Relaxed structures from a DFT study of Ni on W's site beside an adatom of H in free-standing monolayer 2H-WS2

They can include metastable forms and reference structures, such as a clean host or a free molecule. Learned potentials proposed many of the starting structures, and made any amorphous part.

A slab (HNiS72W35, charge +2, net moment 1 μB), relaxed in r2SCAN+rVV10:
109
Lattice="19.0199 0 0 -9.5099 16.4717 0 0 0 19" pbc="T T F"
S 3.195 1.844 7.278
S 6.361 1.834 7.306
S 9.523 1.827 7.331
S 0.027 1.934 7.266
S 14.261 4.549 7.338
S -1.592 4.606 7.3
S 1.607 4.646 7.274
S 4.775 4.591 7.303
S 7.938 4.576 7.323
S 11.1 4.565 7.337
S -3.18 7.32 7.323
S -0.002 7.345 7.31
S 3.181 7.344 7.317
S 6.348 7.326 7.331
S 9.51 7.317 7.337
S 12.675 7.311 7.329
S -4.766 10.061 7.325
S -1.589 10.071 7.322
S 1.588 10.078 7.334
S 11.078 10.059 7.344
S -6.345 12.799 7.311
S -3.168 12.806 7.319
S 0.006 12.813 7.335
S -4.718 15.544 7.285
S -7.9 15.552 7.306
S -1.572 15.555 7.323
S 12.689 1.816 7.36
S 15.867 1.761 7.391
S 4.757 10.072 7.353
S 7.915 10.062 7.363
S 3.179 12.815 7.376
S 6.34 12.815 7.419
S 9.459 12.813 7.396
S 4.763 15.537 7.418
S 1.594 15.552 7.357
S 8.065 15.628 7.752
Ni 0.411 0.305 8.713
W 1.605 2.828 8.822
W -6.293 16.454 8.833
W 6.343 0.005 8.873
W 9.505 0.003 8.901
W 12.664 0.002 8.944
W 7.932 2.745 8.885
W 11.095 2.74 8.909
W 14.273 2.733 8.925
W -1.584 2.804 8.869
W 4.767 2.754 8.857
W 0.01 5.509 8.864
W 3.186 5.505 8.868
W 6.347 5.489 8.884
W 9.514 5.485 8.897
W 12.684 5.485 8.899
W 15.845 5.486 8.887
W -1.59 8.24 8.882
W 1.585 8.24 8.885
W 4.758 8.231 8.899
W 7.926 8.223 8.91
W 11.097 8.224 8.901
W 14.258 8.231 8.891
W -3.177 10.978 8.886
W -0.008 10.981 8.895
W 3.162 10.972 8.92
W 6.329 10.952 8.944
W 9.503 10.961 8.933
W 12.673 10.977 8.894
W -4.758 13.73 8.873
W -1.589 13.726 8.889
W 1.573 13.72 8.921
W 11.101 13.672 8.891
W 4.739 13.709 8.979
W 6.265 16.431 9.041
W 7.882 13.641 9.054
S 0.022 1.814 10.311
S -8.013 15.612 10.295
S 3.162 1.833 10.391
S 6.334 1.834 10.437
S -1.565 4.604 10.443
S 1.597 4.599 10.43
S 4.758 4.57 10.436
S -3.17 7.32 10.449
S -0.002 7.325 10.442
S 3.167 7.315 10.45
S -3.18 12.812 10.445
S -4.759 15.561 10.435
S 9.499 1.832 10.466
S 12.67 1.844 10.492
S 15.882 1.853 10.497
S 7.925 4.57 10.454
S 11.096 4.576 10.465
S 14.269 4.58 10.468
S 6.338 7.302 10.464
S 9.515 7.305 10.468
S 12.684 7.314 10.463
S 4.732 10.03 10.487
S 7.925 10.027 10.496
S 11.109 10.044 10.473
S -4.757 10.063 10.454
S -1.596 10.063 10.453
S 1.567 10.053 10.465
S -6.324 12.816 10.457
S -0.024 12.804 10.467
S 3.128 12.784 10.505
S 9.549 12.769 10.522
S -1.6 15.558 10.452
S 1.549 15.553 10.485
S 6.279 12.723 10.563
S 4.662 15.535 10.558
S 7.813 15.469 10.72
H 7.034 15.027 11.734

A slab (HNiS72W35, charge +2, net moment 1 μB), relaxed in r2SCAN+rVV10:
109
Lattice="19.0199 0 0 -9.5099 16.4717 0 0 0 19" pbc="T T F"
S 9.496 1.835 7.747
S 12.651 1.84 7.717
S 15.821 1.846 7.693
S -0.009 1.851 7.731
S -1.594 4.612 7.702
S 1.598 4.573 7.733
S 11.083 4.587 7.739
S 14.247 4.593 7.721
S -3.177 7.332 7.738
S 0.003 7.322 7.737
S 3.179 7.311 7.745
S 12.672 7.335 7.747
S 1.582 10.057 7.739
S 4.76 10.055 7.742
S 3.149 12.795 7.726
S 6.317 12.788 7.718
S 4.679 15.54 7.689
S 7.819 15.527 7.689
S 1.556 15.553 7.731
S 3.191 1.773 7.83
S 6.342 1.823 7.785
S 4.766 4.558 7.768
S 7.924 4.577 7.756
S 6.349 7.32 7.75
S 9.512 7.332 7.757
S -4.757 10.076 7.775
S -1.59 10.068 7.752
S 7.951 10.079 7.761
S 11.099 10.085 7.782
S -3.18 12.817 7.799
S -0.014 12.806 7.751
S 9.567 12.868 7.821
S -1.595 15.552 7.77
S -6.329 12.834 7.851
S -4.768 15.551 7.852
S -8.064 15.645 8.213
Ni 18.538 0.206 9.137
W 6.251 16.449 9.238
W 9.511 0.004 9.314
W 12.655 0.006 9.283
W -1.6 2.795 9.251
W 1.629 2.778 9.316
W 7.933 2.752 9.329
W 11.089 2.752 9.299
W 14.247 2.751 9.272
W -0.004 5.483 9.292
W 3.175 5.485 9.316
W 6.347 5.497 9.322
W 9.51 5.496 9.315
W 12.673 5.497 9.301
W 15.841 5.49 9.288
W -1.584 8.23 9.305
W 1.59 8.229 9.304
W 4.761 8.231 9.311
W 7.926 8.243 9.32
W 11.097 8.239 9.328
W 14.263 8.228 9.317
W -3.158 10.97 9.34
W 0.004 10.972 9.312
W 3.168 10.973 9.3
W 6.345 10.979 9.307
W -1.572 13.722 9.338
W 1.58 13.723 9.3
W 4.732 13.725 9.28
W 7.87 13.694 9.29
W 6.371 0.003 9.365
W 4.772 2.745 9.36
W 9.516 10.999 9.35
W 12.685 10.963 9.365
W -4.729 13.719 9.409
W 3.267 0.001 9.502
W -7.849 13.681 9.485
S -0.009 1.736 10.719
S 7.911 15.578 10.733
S 15.843 1.824 10.807
S 4.722 15.555 10.845
S 6.374 1.847 10.918
S 9.526 1.836 10.88
S 12.678 1.835 10.85
S -1.592 4.571 10.852
S 1.57 4.588 10.88
S 4.765 4.598 10.896
S 7.934 4.587 10.887
S 11.097 4.577 10.87
S 14.26 4.568 10.851
S -3.166 7.305 10.867
S 0.002 7.31 10.862
S 3.171 7.32 10.875
S 6.342 7.328 10.884
S 9.508 7.32 10.884
S 12.682 7.309 10.882
S -4.733 10.031 10.903
S -1.566 10.045 10.884
S 11.087 10.049 10.914
S 1.592 10.056 10.87
S 4.753 10.065 10.869
S 7.917 10.068 10.889
S -3.119 12.782 10.927
S 0.022 12.799 10.882
S 3.165 12.806 10.858
S 6.3 12.813 10.863
S 9.471 12.836 10.93
S -1.539 15.553 10.905
S 1.589 15.556 10.865
S 3.183 1.883 10.956
S -6.263 12.721 10.99
S -4.625 15.544 10.997
H -8.736 16.027 11.192
S -7.565 15.372 11.311

A slab (HNiS72W35, net moment 1 μB), relaxed in r2SCAN+rVV10:
109
Lattice="19.0199 0 0 -9.5099 16.4717 0 0 0 19" pbc="T T F"
S 3.182 1.835 7.305
S 6.355 1.829 7.335
S 0.004 1.922 7.301
S -1.599 4.599 7.332
S 1.594 4.643 7.304
S 4.763 4.588 7.334
S -0.002 7.343 7.345
S 3.177 7.344 7.35
S -6.338 12.79 7.337
S -3.158 12.799 7.348
S -7.869 15.52 7.314
S -4.703 15.531 7.307
S 9.518 1.826 7.361
S 12.678 1.818 7.388
S 15.829 1.79 7.406
S 7.93 4.576 7.354
S 11.095 4.569 7.367
S 14.257 4.564 7.372
S -3.177 7.324 7.355
S 6.342 7.327 7.362
S 9.507 7.319 7.367
S 12.676 7.316 7.363
S -4.757 10.059 7.356
S -1.582 10.069 7.354
S 1.593 10.079 7.364
S 4.76 10.079 7.38
S 7.913 10.063 7.39
S 11.083 10.059 7.375
S 0.014 12.812 7.364
S 3.191 12.821 7.401
S 6.361 12.834 7.441
S 9.464 12.795 7.407
S -1.565 15.55 7.351
S 1.601 15.552 7.38
S 4.788 15.555 7.439
S 8.13 15.669 7.773
Ni 0.497 0.306 8.727
W 1.581 2.824 8.845
W -6.285 16.429 8.849
W 4.758 2.746 8.881
W 7.924 2.742 8.912
W 11.089 2.744 8.936
W 17.375 2.795 8.907
W -3.171 5.499 8.92
W 0.004 5.506 8.896
W 3.175 5.503 8.898
W 6.338 5.488 8.912
W 9.508 5.486 8.925
W 12.676 5.49 8.929
W -1.589 8.241 8.915
W 1.585 8.243 8.916
W 4.755 8.236 8.927
W 7.922 8.224 8.937
W 11.095 8.226 8.93
W 14.263 8.235 8.922
W -6.333 10.976 8.923
W -3.17 10.976 8.916
W 0 10.981 8.924
W 3.168 10.978 8.945
W 11.088 13.639 8.917
W -4.747 13.723 8.899
W -1.581 13.722 8.917
W 1.583 13.724 8.945
W -3.162 16.468 8.9
W 0 16.469 8.927
W 14.252 2.745 8.954
W 6.331 10.968 8.966
W 9.503 10.96 8.958
W 4.754 13.722 8.995
W 3.159 16.469 8.965
W 15.806 0.015 9.053
W 7.931 13.662 9.058
S 0.002 1.773 10.311
S -8.003 15.595 10.301
S 3.148 1.819 10.405
S 6.325 1.829 10.46
S 9.495 1.829 10.489
S 12.658 1.84 10.516
S 15.843 1.881 10.536
S -1.572 4.599 10.48
S 1.585 4.587 10.459
S 4.748 4.563 10.46
S 7.917 4.568 10.479
S 11.089 4.577 10.493
S 14.262 4.593 10.495
S -3.168 7.326 10.484
S -0.001 7.323 10.472
S 3.165 7.316 10.478
S 6.333 7.304 10.489
S 9.511 7.308 10.494
S 12.682 7.318 10.49
S 4.739 10.044 10.511
S 7.92 10.034 10.518
S 11.112 10.046 10.497
S -4.75 10.064 10.486
S -1.588 10.065 10.482
S 1.574 10.059 10.493
S -6.32 12.811 10.484
S -3.172 12.81 10.472
S -0.012 12.806 10.493
S 3.146 12.796 10.524
S 9.551 12.758 10.549
S -4.753 15.552 10.461
S -1.594 15.554 10.478
S 1.56 15.553 10.509
S 6.309 12.754 10.571
S 4.694 15.552 10.569
S 7.868 15.514 10.706
H 7.07 15.058 11.699

A slab (HNiS72W35, net moment 1 μB), relaxed in r2SCAN+rVV10:
109
Lattice="19.0199 0 0 -9.5099 16.4717 0 0 0 19" pbc="T T F"
S 12.66 1.832 7.738
S 15.835 1.84 7.711
S 0.006 1.874 7.739
S -1.587 4.625 7.717
S 14.257 4.59 7.74
S 6.323 12.784 7.74
S 4.683 15.531 7.708
S 7.83 15.512 7.71
S 3.213 1.787 7.838
S 6.346 1.82 7.808
S 9.5 1.83 7.77
S 1.604 4.571 7.755
S 4.766 4.565 7.792
S 7.926 4.575 7.778
S 11.089 4.582 7.76
S -3.174 7.338 7.758
S 0.005 7.329 7.759
S 3.177 7.316 7.767
S 6.347 7.32 7.774
S 9.514 7.328 7.777
S 12.677 7.334 7.769
S -4.759 10.084 7.792
S -1.593 10.075 7.774
S 1.58 10.062 7.763
S 4.755 10.056 7.764
S 7.942 10.072 7.784
S 11.105 10.079 7.802
S -3.193 12.826 7.82
S -0.019 12.808 7.773
S 3.149 12.795 7.751
S 9.565 12.832 7.833
S 1.556 15.549 7.755
S -1.603 15.552 7.791
S -6.353 12.85 7.867
S -4.793 15.564 7.87
S -8.131 15.687 8.235
Ni 18.495 0.258 9.142
W 9.509 -0.001 9.335
W 7.937 2.75 9.349
W 11.096 2.747 9.318
W 14.258 2.747 9.286
W -1.582 2.808 9.261
W 1.675 2.774 9.344
W -3.171 5.496 9.306
W -0.001 5.49 9.311
W 3.169 5.497 9.338
W 6.349 5.497 9.343
W 9.514 5.493 9.334
W 12.681 5.493 9.318
W -4.753 8.235 9.335
W -1.583 8.238 9.325
W 1.59 8.235 9.326
W 4.756 8.234 9.333
W 7.927 8.237 9.34
W 11.099 8.235 9.346
W 0 10.977 9.333
W 3.166 10.974 9.323
W 6.332 10.976 9.33
W 1.576 13.721 9.322
W 4.735 13.721 9.302
W 7.898 13.654 9.318
W 6.26 16.434 9.251
W 3.15 16.469 9.303
W 4.779 2.75 9.38
W -6.331 10.972 9.381
W -3.165 10.978 9.358
W 9.517 10.979 9.37
W -4.747 13.728 9.423
W -1.579 13.725 9.358
W -3.15 16.467 9.384
W 3.232 0.042 9.505
W -7.9 13.687 9.494
S 0.003 1.737 10.715
S 7.939 15.577 10.734
S 15.86 1.818 10.813
S 6.378 1.842 10.934
S 9.53 1.832 10.897
S 12.69 1.83 10.865
S -1.585 4.575 10.87
S 1.575 4.592 10.903
S 4.766 4.605 10.913
S 7.937 4.584 10.905
S 11.105 4.573 10.885
S 14.27 4.564 10.865
S -3.164 7.31 10.884
S 0.002 7.315 10.881
S 3.169 7.326 10.897
S 6.341 7.327 10.902
S 9.511 7.317 10.902
S 12.687 7.308 10.896
S -4.737 10.04 10.921
S 11.096 10.044 10.93
S -1.572 10.053 10.903
S 1.588 10.061 10.891
S 4.748 10.064 10.893
S 7.911 10.059 10.908
S -3.136 12.793 10.941
S 0.015 12.802 10.902
S 3.165 12.808 10.878
S 6.304 12.81 10.89
S -1.55 15.553 10.924
S 1.589 15.554 10.884
S 4.733 15.551 10.864
S 3.206 1.899 10.982
S -6.291 12.742 11
S 9.465 12.794 10.954
S -4.664 15.557 11.006
H -8.82 16.043 11.154
S -7.637 15.412 11.292

A slab (HNiS72W35, net moment 3 μB), relaxed in r2SCAN+rVV10:
109
Lattice="19.0199 0 0 -9.5099 16.4717 0 0 0 19" pbc="T T F"
S 3.16 1.823 7.333
S -0.024 1.953 7.296
S 1.588 4.631 7.34
S -7.831 15.475 7.3
S -4.704 15.529 7.341
S 6.346 1.827 7.359
S 9.516 1.828 7.386
S 12.681 1.823 7.416
S 15.836 1.793 7.443
S -1.608 4.612 7.369
S 4.756 4.581 7.358
S 7.926 4.575 7.379
S 11.093 4.571 7.394
S 14.256 4.568 7.4
S -3.177 7.328 7.384
S -0.002 7.344 7.371
S 3.176 7.341 7.374
S 6.342 7.325 7.386
S 9.506 7.32 7.394
S 12.675 7.317 7.393
S -4.751 10.055 7.385
S -1.578 10.069 7.382
S 1.595 10.079 7.389
S 4.763 10.079 7.404
S 7.92 10.069 7.416
S 11.085 10.061 7.4
S -6.319 12.772 7.37
S -3.15 12.797 7.372
S 0.017 12.812 7.389
S 3.191 12.823 7.424
S 9.473 12.817 7.444
S -1.564 15.55 7.375
S 1.601 15.555 7.405
S 6.357 12.835 7.458
S 4.785 15.558 7.458
S 8.082 15.646 7.726
Ni 0.375 0.217 8.699
W 4.743 2.738 8.905
W 7.917 2.741 8.937
W -1.611 2.797 8.937
W 1.554 2.791 8.873
W 0 5.512 8.925
W 3.172 5.5 8.922
W 6.333 5.485 8.936
W -1.585 8.242 8.944
W 1.586 8.243 8.941
W -3.164 10.976 8.944
W -7.892 13.677 8.94
W -4.736 13.714 8.926
W -1.577 13.722 8.942
W -6.316 16.42 8.874
W -3.16 16.467 8.923
W 9.51 -0.001 8.952
W 12.67 -0.001 8.989
W 11.086 2.744 8.962
W 14.255 2.751 8.982
W -3.178 5.506 8.951
W 9.504 5.486 8.952
W 12.674 5.49 8.959
W -4.755 8.235 8.953
W 4.755 8.235 8.951
W 7.921 8.227 8.962
W 11.093 8.229 8.959
W -6.329 10.965 8.951
W 0.004 10.983 8.95
W 3.171 10.979 8.969
W 6.335 10.972 8.989
W 9.511 10.968 8.982
W 1.585 13.726 8.969
W 4.755 13.725 9.017
W 15.797 0.01 9.079
W 7.908 13.674 9.079
S -0.012 1.818 10.397
S 3.129 1.806 10.428
S -7.938 15.548 10.402
S 6.316 1.827 10.484
S 9.491 1.83 10.513
S 12.66 1.842 10.541
S -1.578 4.609 10.505
S 1.584 4.579 10.475
S 4.741 4.556 10.483
S 7.911 4.567 10.503
S 11.084 4.577 10.52
S 14.26 4.594 10.527
S -3.167 7.331 10.515
S 0.002 7.326 10.501
S 3.165 7.313 10.502
S 6.331 7.302 10.513
S 9.507 7.309 10.52
S 12.68 7.32 10.52
S 4.743 10.043 10.533
S 7.926 10.041 10.541
S -4.744 10.062 10.515
S -1.582 10.066 10.51
S 1.579 10.06 10.518
S 11.11 10.05 10.527
S -6.306 12.798 10.507
S -3.163 12.809 10.502
S -0.008 12.808 10.518
S 3.148 12.798 10.547
S -4.752 15.552 10.476
S -1.593 15.555 10.502
S 1.56 15.556 10.533
S 15.852 1.88 10.558
S 6.304 12.756 10.595
S 9.555 12.786 10.559
S 4.69 15.552 10.595
S 7.856 15.516 10.747
H 7.027 15.038 11.705

A slab (HNiS72W35, net moment 3 μB), relaxed in r2SCAN+rVV10:
109
Lattice="19.0199 0 0 -9.5099 16.4717 0 0 0 19" pbc="T T F"
S 15.856 1.826 7.733
S 0.021 1.951 7.71
S -1.588 4.632 7.743
S 4.704 15.53 7.741
S 7.829 15.474 7.705
S 6.335 1.821 7.823
S 9.501 1.828 7.787
S 12.671 1.828 7.758
S 1.608 4.607 7.776
S 4.762 4.563 7.807
S 7.925 4.571 7.797
S 11.091 4.577 7.779
S 14.262 4.583 7.758
S -3.176 7.342 7.775
S 0.003 7.342 7.774
S 3.178 7.326 7.788
S 6.346 7.316 7.797
S 9.513 7.322 7.797
S 12.677 7.328 7.788
S -4.762 10.081 7.809
S -1.595 10.079 7.791
S 1.579 10.068 7.783
S 4.753 10.055 7.787
S 7.939 10.064 7.806
S 11.1 10.074 7.823
S -3.193 12.824 7.834
S -0.018 12.811 7.791
S 3.152 12.796 7.773
S 6.323 12.773 7.774
S 1.563 15.549 7.774
S -1.603 15.554 7.808
S 3.179 1.783 7.862
S -6.356 12.841 7.876
S 9.555 12.825 7.86
S -4.79 15.554 7.876
S -8.093 15.653 8.177
Ni 18.625 0.227 9.103
W 11.1 2.742 9.336
W 14.273 2.74 9.305
W -1.561 2.793 9.277
W -3.173 5.501 9.323
W 0 5.51 9.329
W 12.685 5.486 9.336
W -1.585 8.243 9.343
W 1.586 8.242 9.346
W 3.165 10.976 9.345
W 1.578 13.722 9.342
W 4.737 13.715 9.327
W 7.891 13.675 9.347
W 6.31 16.425 9.276
W 3.158 16.468 9.322
W 9.511 -0.001 9.352
W 4.763 2.749 9.393
W 7.932 2.744 9.365
W 1.612 2.799 9.352
W 3.178 5.505 9.356
W 6.345 5.49 9.363
W 9.515 5.487 9.353
W -4.755 8.235 9.353
W 4.756 8.234 9.355
W 7.927 8.23 9.362
W 11.099 8.229 9.365
W -6.332 10.971 9.397
W -3.168 10.978 9.374
W -0.002 10.982 9.352
W 6.33 10.965 9.356
W 9.51 10.971 9.392
W -4.752 13.724 9.434
W -1.582 13.725 9.374
W -3.158 16.469 9.397
W 3.229 0.005 9.509
W 11.119 13.673 9.508
S 0.008 1.84 10.819
S 15.883 1.81 10.83
S 7.922 15.547 10.812
S 6.363 1.841 10.948
S 9.53 1.83 10.914
S 12.701 1.827 10.883
S -1.588 4.581 10.879
S 1.578 4.615 10.913
S 4.761 4.595 10.934
S 7.936 4.577 10.923
S 11.108 4.567 10.904
S 14.276 4.557 10.883
S -3.165 7.313 10.903
S -0.002 7.326 10.903
S 3.168 7.331 10.918
S 6.34 7.32 10.923
S 9.513 7.309 10.923
S 12.689 7.302 10.914
S -4.739 10.039 10.938
S 11.095 10.04 10.948
S -1.576 10.057 10.921
S 1.584 10.066 10.912
S 4.744 10.062 10.917
S 7.91 10.05 10.933
S 0.012 12.806 10.92
S 3.164 12.809 10.902
S 6.303 12.798 10.911
S -1.554 15.555 10.937
S 1.593 15.555 10.902
S 4.748 15.554 10.877
S 3.167 1.88 10.975
S -6.291 12.74 11.017
S -3.14 12.793 10.955
S 9.464 12.788 10.973
S -4.668 15.548 11.017
H -8.816 16.077 11.122
S -7.655 15.4 11.295

A slab (HNiS72W35, net moment 1 μB), relaxed in r2SCAN+rVV10:
109
Lattice="19.0199 0 0 -9.5099 16.4717 0 0 0 19" pbc="T T F"
S 3.185 1.837 7.711
S 6.357 1.829 7.74
S 0.009 1.932 7.71
S -1.6 4.602 7.74
S 1.598 4.649 7.708
S 4.767 4.59 7.738
S -7.889 15.528 7.74
S -4.711 15.532 7.717
S 9.523 1.825 7.769
S 12.687 1.814 7.802
S 15.84 1.771 7.833
S 7.934 4.576 7.76
S 11.099 4.567 7.776
S 14.261 4.556 7.784
S -3.179 7.324 7.764
S -0.004 7.346 7.751
S 3.178 7.348 7.754
S 6.345 7.329 7.769
S 9.509 7.319 7.777
S 12.676 7.314 7.774
S -4.763 10.061 7.767
S -1.586 10.072 7.762
S 1.592 10.083 7.772
S 4.76 10.083 7.791
S 7.913 10.065 7.808
S 11.08 10.061 7.792
S -6.353 12.795 7.755
S -3.166 12.802 7.759
S 0.013 12.813 7.774
S 3.194 12.823 7.82
S 9.451 12.795 7.838
S 1.603 15.55 7.793
S -1.567 15.55 7.758
S 6.365 12.84 7.87
S 4.795 15.547 7.868
S 8.142 15.668 8.236
Ni 0.486 0.324 9.142
W 4.76 2.749 9.286
W 7.927 2.742 9.318
W 11.093 2.741 9.346
W 1.592 2.832 9.251
W 17.386 2.803 9.318
W -3.17 5.498 9.33
W 0.005 5.509 9.302
W 3.177 5.507 9.302
W 6.341 5.488 9.318
W 9.511 5.485 9.333
W 12.68 5.487 9.34
W -1.59 8.242 9.322
W 1.585 8.245 9.322
W 4.755 8.236 9.335
W 7.923 8.222 9.348
W 11.096 8.224 9.342
W 14.263 8.235 9.332
W -6.334 10.978 9.338
W -3.173 10.976 9.325
W -0.004 10.982 9.333
W 11.075 13.633 9.345
W -4.755 13.726 9.311
W -1.584 13.723 9.325
W -6.286 16.437 9.261
W -3.165 16.469 9.306
W -0.001 16.469 9.335
W 14.26 2.739 9.37
W 3.166 10.976 9.358
W 6.326 10.965 9.384
W 9.502 10.957 9.38
W 1.58 13.722 9.358
W 4.753 13.718 9.424
W 3.158 16.467 9.381
W 7.93 13.65 9.505
W 6.294 16.47 9.494
S 0.011 1.806 10.734
S -8.006 15.6 10.716
S 3.155 1.827 10.813
S 6.327 1.831 10.865
S 9.496 1.829 10.896
S 12.661 1.839 10.93
S -1.568 4.606 10.89
S 1.591 4.596 10.864
S 4.75 4.566 10.865
S 7.918 4.567 10.885
S 11.091 4.575 10.902
S 14.266 4.59 10.907
S -3.168 7.327 10.892
S -0.001 7.326 10.878
S 3.165 7.317 10.883
S 6.332 7.301 10.897
S 9.512 7.304 10.905
S 12.684 7.315 10.901
S 4.734 10.037 10.924
S 7.917 10.026 10.934
S 11.115 10.041 10.913
S -4.75 10.063 10.897
S -1.591 10.065 10.89
S 1.57 10.057 10.902
S -6.32 12.811 10.903
S -3.176 12.812 10.881
S -0.018 12.805 10.903
S 3.137 12.79 10.941
S -4.755 15.556 10.87
S -1.597 15.556 10.885
S 1.554 15.552 10.921
S 15.857 1.877 10.955
S 6.294 12.73 11.006
S 9.552 12.745 10.982
S 4.671 15.547 11
H 8.801 16.074 11.154
S 7.655 15.378 11.292

A slab (HNiS72W35, charge +1), relaxed in r2SCAN+rVV10:
109
Lattice="19.0199 0 0 -9.5099 16.4717 0 0 0 19" pbc="T T F"
S 3.188 1.84 7.288
S 6.359 1.833 7.316
S 9.52 1.829 7.342
S 0.008 1.899 7.294
S -1.597 4.594 7.316
S 1.596 4.632 7.289
S 4.768 4.589 7.316
S 7.932 4.579 7.334
S 11.095 4.571 7.348
S -3.178 7.32 7.336
S -0.002 7.337 7.327
S 3.178 7.339 7.331
S 6.344 7.328 7.342
S 9.507 7.321 7.348
S 12.674 7.316 7.343
S -4.759 10.058 7.336
S -1.583 10.066 7.334
S 1.591 10.076 7.345
S -6.329 12.79 7.316
S -3.156 12.8 7.327
S 0.012 12.811 7.345
S -7.86 15.528 7.294
S -4.699 15.536 7.289
S -1.564 15.553 7.331
S 12.678 1.819 7.371
S 15.834 1.785 7.398
S 14.256 4.562 7.353
S 4.758 10.076 7.363
S 7.915 10.068 7.371
S 11.08 10.064 7.353
S 3.184 12.819 7.384
S 6.346 12.829 7.424
S 9.464 12.818 7.397
S 1.597 15.553 7.363
S 4.775 15.552 7.425
S 8.096 15.654 7.755
Ni 0.474 0.273 8.716
W 1.59 2.813 8.834
W -6.278 16.44 8.834
W 6.351 0.001 8.881
W 9.508 0.001 8.91
W 4.763 2.749 8.865
W 7.927 2.745 8.894
W 11.089 2.746 8.919
W 14.252 2.745 8.938
W 17.391 2.792 8.892
W -3.173 5.493 8.902
W 0.005 5.499 8.879
W 3.177 5.499 8.881
W 6.342 5.491 8.894
W 9.509 5.489 8.907
W 12.676 5.491 8.911
W -1.589 8.237 8.896
W 1.585 8.239 8.898
W 4.756 8.233 8.91
W 7.923 8.229 8.919
W 11.095 8.23 8.911
W 14.261 8.233 8.903
W -6.338 10.976 8.902
W -3.17 10.976 8.896
W -0.003 10.979 8.906
W 3.165 10.975 8.929
W 9.504 10.968 8.938
W -4.744 13.725 8.879
W -1.582 13.724 8.898
W 1.578 13.723 8.929
W 11.114 13.664 8.891
W 12.661 0 8.951
W 15.783 0.001 9.048
W 6.331 10.964 8.95
W 4.744 13.719 8.983
W 7.894 13.666 9.048
S 0.007 1.764 10.304
S -7.978 15.594 10.304
S 3.158 1.822 10.395
S 6.331 1.832 10.444
S 1.588 4.582 10.442
S 4.753 4.566 10.444
S -4.746 15.554 10.442
S 9.495 1.832 10.472
S 12.656 1.843 10.502
S 15.846 1.879 10.52
S -1.57 4.595 10.463
S 7.92 4.571 10.462
S 11.089 4.58 10.476
S 14.26 4.593 10.48
S -3.17 7.323 10.465
S -0.001 7.319 10.454
S 3.166 7.312 10.46
S 6.335 7.306 10.472
S 9.512 7.312 10.476
S 12.681 7.32 10.473
S 4.737 10.038 10.494
S 7.925 10.038 10.501
S -4.752 10.064 10.465
S -1.591 10.062 10.463
S 1.571 10.054 10.475
S 11.109 10.052 10.479
S -6.314 12.813 10.463
S -3.171 12.809 10.454
S -0.016 12.804 10.475
S 3.136 12.791 10.51
S 9.551 12.781 10.52
S -1.594 15.556 10.46
S 1.553 15.553 10.494
S 6.292 12.744 10.562
S 4.673 15.547 10.561
S 7.833 15.502 10.711
H 7.045 15.048 11.712

A slab (HNiS72W35, charge +1, net moment 2 μB), relaxed in r2SCAN+rVV10:
109
Lattice="19.0199 0 0 -9.5099 16.4717 0 0 0 19" pbc="T T F"
S 3.188 1.839 7.287
S 6.358 1.832 7.317
S 9.519 1.829 7.344
S 0.003 1.895 7.297
S -1.599 4.598 7.315
S 1.595 4.63 7.291
S 4.767 4.589 7.317
S 7.932 4.579 7.337
S -3.177 7.321 7.339
S -0.002 7.337 7.329
S 3.178 7.339 7.333
S 6.344 7.328 7.344
S 12.675 7.316 7.346
S -4.757 10.057 7.339
S -1.582 10.067 7.337
S 1.592 10.076 7.347
S -6.326 12.787 7.315
S -3.156 12.8 7.329
S 0.013 12.811 7.347
S -7.866 15.525 7.297
S -4.702 15.536 7.291
S -1.565 15.553 7.333
S 12.678 1.82 7.374
S 15.831 1.784 7.403
S 11.095 4.571 7.351
S 14.256 4.564 7.356
S 9.507 7.321 7.35
S 4.759 10.077 7.365
S 7.916 10.068 7.374
S 11.081 10.062 7.355
S 3.187 12.82 7.387
S 6.348 12.831 7.424
S 9.461 12.816 7.402
S 1.597 15.554 7.365
S 4.777 15.552 7.424
S 8.094 15.653 7.741
Ni 0.461 0.266 8.712
W 1.59 2.808 8.834
W -6.282 16.443 8.834
W 6.35 0 8.882
W 9.508 0.001 8.911
W 4.762 2.748 8.867
W 7.926 2.745 8.896
W 11.088 2.746 8.921
W 14.252 2.748 8.941
W 17.394 2.796 8.891
W -3.173 5.494 8.905
W 0.004 5.499 8.881
W 3.176 5.497 8.882
W 6.341 5.49 8.896
W 9.509 5.489 8.909
W 12.676 5.492 8.914
W -1.588 8.238 8.898
W 1.586 8.239 8.899
W 4.756 8.232 8.911
W 7.923 8.228 8.921
W 11.095 8.23 8.914
W 14.262 8.233 8.906
W -6.337 10.975 8.905
W -3.169 10.976 8.898
W -0.001 10.979 8.908
W 3.166 10.975 8.93
W 9.507 10.967 8.94
W -4.745 13.724 8.881
W -1.581 13.724 8.899
W 1.579 13.724 8.93
W 11.12 13.664 8.89
W 12.664 -0.001 8.952
W 6.332 10.966 8.952
W 4.749 13.722 8.985
W 15.778 0.001 9.051
W 7.891 13.662 9.051
S 0.002 1.758 10.303
S -7.986 15.593 10.303
S 3.157 1.822 10.397
S 6.33 1.831 10.446
S 1.587 4.579 10.442
S 4.752 4.565 10.446
S -4.75 15.555 10.442
S 9.495 1.832 10.475
S 12.657 1.843 10.503
S 15.846 1.878 10.52
S -1.57 4.596 10.466
S 7.919 4.571 10.464
S 11.088 4.58 10.478
S 14.261 4.595 10.483
S -3.169 7.324 10.467
S 0 7.319 10.455
S 3.165 7.311 10.462
S 6.335 7.305 10.474
S 9.511 7.311 10.478
S 12.681 7.321 10.476
S 4.738 10.038 10.495
S 7.925 10.038 10.503
S -4.751 10.064 10.467
S -1.589 10.063 10.466
S 1.573 10.055 10.477
S 11.11 10.051 10.483
S -6.313 12.812 10.466
S -3.171 12.81 10.455
S -0.015 12.805 10.477
S 3.139 12.792 10.51
S 9.551 12.782 10.52
S -1.595 15.556 10.462
S 1.553 15.554 10.495
S 6.292 12.744 10.566
S 4.674 15.547 10.566
S 7.836 15.504 10.712
H 7.046 15.048 11.713
